{"compound": "C24H16Cl4I2N4O4Ru2", "space_group": "P-1", "method": "r2SCAN+rVV10", "Bader volume averaged over Cl sites [Å^3]": 31.6}